Calculated properties

When MgGa2O4 (magnesium gallate) [Cmce] is calculated with r2SCAN meta-GGA, the mean electron mass is 0.31 m_e.